Calculated properties

LuAlO3 [No. 74] by PET-OMAD-S (machine-learned potential) -> cell volume per atom 10.0 A^3/atom
B5P2As2Sb [No. 160] by GFN1-xTB (tight binding) -> CBM effective mass 0.41 m0